Computed values

Formula, System, Functional, Remark, NQCC C_Q for Ga-71 [MHz]
amorphous InGaZnO4 quenched at 3 K/ps, "Ga atom (bonded to 4 O at 1.78 to 1.89 Å), quenched structure 8, no defects", LAK on r2SCAN geometries, such values missed their lab check; a learned potential made the glass, 16.2